## one C atom replacing one Si atom 4.5 Å under the Si-terminated (011) face of IrSi, lattice parameters b < a < c
BEEF-vdW on rescaled rev-vdW-DF2 geometries results
remark: the same calculation in rev-vdW-DF2 missed its lab check on pure metals
substitution energy of C for Si (C referenced to gas-phase CH<sub>4</sub> minus 2 H<sub>2</sub>, Si to solid Si): 5.11 eV

## homogeneous gas reaction NbF<sub>5</sub> + H → NbF<sub>4</sub> + HF (abstraction by H)
PBE0-D3(BJ)//ωB97X-D3(BJ) results
remark: the same calculation in ωB97M-V missed its lab check on transition metals' reaction enthalpies
heat of reaction ΔH at 298 K: -46.5 kJ/mol

## gaseous Ir(Me-amd)(C2H4), name: (N,N'-dimethylacetamidinato)(ethylene)iridium
PBE0-D3(BJ)//ωB97X-D3(BJ) results
remark: not checked against measurements
vertical ionization energy: 6.32 eV
ionization energy (adiabatic): 6.12 eV
adiabatic electron affinity (AEA): 0.89 eV
vertical electron detachment energy of the anion: 1.47 eV

## bare Cu(111), reaction [CHO2]* + HfCl4 → Cl* + [CHO2]HfCl3* at a full inhibitor layer of HCOOH (bound by HCOOH → CHO2* + ½ H2; 6.7 per nm²), 1.48 nm² cell
r2SCAN+rVV10 results
remark: not checked against measurements
transition-state level, with the zero of energy at the separated reactants: -1.71 eV
ΔE‡ (from the adsorbed state): 0.06 eV
ΔE, separated reactants → adsorbed products: -2.23 eV

## the reaction Al(CH3)Cl2* → AlCl2* + CH3* on Al-terminated Al3Ta(110)
optB88-vdW//rev-vdW-DF2 results
remark: the same calculation in rev-vdW-DF2 missed its lab check; the saddle has no imaginary mode on a rigid slab
reaction barrier measured from the adsorbed reactant: 0.89 eV
E<sub>TS</sub> relative to the gas-phase reactant: -1.11 eV

## amorphous InGaZnO4 of low density (4.75 g/cm³), O atom (bonded to 1 In, 1 Ga and 1 Zn; 3.03 Å from the defect) at interstitial H (charge -1; as H on metal; nearest metals Ga at 1.6 Å, In at 2.6 Å, Zn at 2.7 Å, In at 3.4 Å and Ga at 3.6 Å)
HSE06 on r2SCAN geometries results
remark: such values missed their lab check; a learned potential made the glass; usually not the lowest form at this charge
¹⁷O quadrupolar coupling constant C_Q: 5.21 MHz

## a single Mg adatom on bare α-Al2O3(0001), unreacted with the surface
HSE06+D3(BJ)//r2SCAN+rVV10 results
remark: the same calculation in r2SCAN+rVV10 missed its lab check
binding energy relative to the free atom (positive = bound): 1.49 eV

## amorphous In-Ga oxide (In:Ga = 1:1), O atom (bonded to 1 In and 2 Ga; 3.88 Å from the defect) at interstitial H (charge -1; as H on metal; nearest metals Ga at 1.7 Å, In at 2.0 Å, Ga at 2.7 Å, In at 3.3 Å and In at 3.3 Å)
r²SCAN results
remark: not checked against measurements; a learned potential made the glass; usually not the lowest form at this charge; without the cell's charged background, about 0.2 eV higher per unit of positive charge; with the core hole its sign may differ
initial-state O 1s core-level binding energy shift relative to the O average in the defect-free film: -0.04 eV
initial-state contribution to the O 1s binding energy shift, referenced to the same atom with no defect present: -0.29 eV

## Ag at the Σ5 (310)[001] symmetric tilt grain boundary of Rh (fcc), solute in place of Rh, solute density per area 1.09 nm⁻²
LAK + Landauer transport results
remark: the same calculation in r2SCAN missed its lab check on pure metals' clean boundaries; may not be converged
solute-induced increase in specific grain boundary resistance: -0.001 fΩ m²
area-specific resistance: 0.501 fΩ m²
average reflection probability R: 54.4 %
Landauer conductance per unit area: 1.085 ×10¹⁵ S/m²

## clean CoSi<sub>2</sub>(111) surface with Si–Co–Si trilayer termination, F atom (bonded to Si of the surface) of reacted BF3 (split into BF2 (on Co) and F (on Si)), coverage = 0.91/nm2
r2SCAN+rVV10 results
remark: other products may be lower
F–Si bond length to the surface: 1.61 angstrom
z coordinate relative to the highest non-hydrogen atom of the slab without adsorbate: 1.6 angstrom

## beta-silicon nitride, Ti<sub>i</sub> center, charge +1, spin 3/2, about S6 symmetry, nucleus: Si with 4 N at 1.71 to 1.76 Å, 2.82 Å from the atom with the most spin, mean of 6 alike
PBEsol on HSE06 geometries results
remark: the isotropic part lacks core polarization
²⁹Si a<sub>iso</sub>: -1.11 MHz
anisotropic part b of the silicon-29 hyperfine interaction (where A∥ = a + 2b): -0.94 MHz

## CHC(C)O* + O* → CC(C)O* + OH* step on the (321) surface of Mo
optB88-vdW//rev-vdW-DF2 results
remark: the same calculation in rev-vdW-DF2 missed its lab check
E<sub>a</sub> relative to separately adsorbed reactants: 1.99 eV

## gas-phase reaction In(thd) → In + thd, thd: 2,2,6,6-tetramethyl-3,5-heptanedionato
a collision-limit estimate on CCSD(T)//PBE0-D3(BJ) results
remark: not checked against measurements; spin-orbit coupling is treated only roughly
upper bound on log10(k∞/s⁻¹) at 200 °C: -24.4
upper bound on log10(k∞/s⁻¹) at 300 °C: -17.0
upper bound on log10(k∞/s⁻¹) at 400 °C: -11.8

## Ag(111)-supported Rh6 cluster, adsorbed without reacting with the surface
r2SCAN+rVV10 results
remark: this method missed its lab check; the program warned about an electronic state
energy of the heaped or upright form less the flat-lying form: 0.16 eV

## gas-phase dissociative ionization e⁻ + ZnH(NEt2) → Zn(NEt2)⁺ + H + 2 e⁻
CCSD(T)//ωB97X-D3(BJ) results
remark: not checked against measurements
minimum energy thermochemically required for the reaction at 0 K: 10.77 eV

## wurtzite GaN doped with 16.7% B on the cation sites, ε = 0% (biaxial), (0001) film, Ga<sub>40</sub>B<sub>8</sub>N<sub>48</sub> SQS supercell, collective wurtzite-to-wurtzite inversion via the layered-hexagonal geometry
r²SCAN results
P<sub>sp</sub> (half the switching charge along c): 141.3 μC/cm2

## tetragonal P4mm BaTiO<sub>3</sub>(001) ferroelectric capacitor with Ag(001) electrodes under short-circuit boundary conditions, 16 cation planes thick, ending in TiO2 below and BaO above, fcc Ag strained to fit the film, abrupt single-domain model, polarized toward the top interface, reached by spontaneous reversal from the opposite polarity, at the interface that the polarization points toward
r2SCAN+rVV10 results
remark: not checked against measurements
area-normalised count of contacts from film barium to electrode silver: 31.8 per nm²
length of the shortest contact between barium in the film and silver in the electrode: 3.30 angstrom
average contact length d<sub>avg</sub> from barium in the film to silver in the electrode: 4.03 angstrom

## amorphous indium gallium oxide (In:Ga = 1:2 in atomic ratio) with interstitial hydrogen, 180-atom supercell, sample 8
r²SCAN results
remark: a learned potential made the glass; the activation energy is too high, to judge by measurements
percolation barrier for migration, referenced to the deepest site, charge +1: 1.62 eV

## gaseous MoCl(CO), name: carbonylchloromolybdenum
binary-encounter-Bethe (BEB) theory on Hartree-Fock orbitals with an ωB97M-V threshold results
remark: not checked against measurements; Hartree-Fock's electronic state may differ from DFT's
total ionization cross section at an incident electron energy of 10 eV: 0.203 Å²
total ionization cross section at an incident electron energy of 12 eV: 0.782 Å²
total ionization cross section at an incident electron energy of 15 eV: 2.39 Å²
total ionization cross section at an incident electron energy of 20 eV: 4.72 Å²
total ionization cross section at an incident electron energy of 30 eV: 7.91 Å²
total ionization cross section at an incident electron energy of 50 eV: 10.4 Å²

## single Mo adatom on the W_0.75Ga_0.25 top layer of W(110)
PBEsol results
remark: not checked against measurements; the added element's arrangement is assumed
lowest hopping diffusion barrier: 1.453 eV

## alpha-tin monoxide, Ta<sub>i</sub> center
HSE06 results
remark: a lower state may be missing; this method missed its lab check
minimum stable charge state: 0.00 e

## clean (110) surface of NiAl, Al atom (bonded to 3 C, and to 2 Ni and Al of the surface) of intact adsorbed AlEt3, coverage = 1.08/nm2
PBEsol ΔSCF on r2SCAN+rVV10 geometries results
remark: its lab check passed, but had no case like this
Al 2p3/2 relative binding energy (substrate line set to zero): -0.14 eV

## amorphous In-Ga-Zn-O (In:Ga:Zn = 3:2:1), Zn atom (bonded to 4 O; 3.52 Å from the defect) at an O vacancy holding one H (charge -1; as H on metal; the missing O was bonded to 3 In and 1 Ga; nearest metals Ga at 2.0 Å, In at 2.3 Å, In at 2.3 Å, In at 2.8 Å and Zn at 3.5 Å)
LAK on r2SCAN geometries results
remark: such values missed their lab check; a learned potential made the glass; it may ionize in a larger cell; metals trap two of the electrons, and in HSE06 such forms are almost never as stable as charge +1; includes a lasting rearrangement of the glass; the sign means little, as η is near 1
QCC C_Q for Zn-67: 20.3 MHz

## gaseous AlI, name: aluminium monoiodide
r2SCAN-D4//ωB97X-D3(BJ) results
remark: not checked against measurements
EA_vert: 0.48 eV
adiabatic electron affinity (AEA): 0.64 eV
vertical electron detachment energy of the anion: 0.68 eV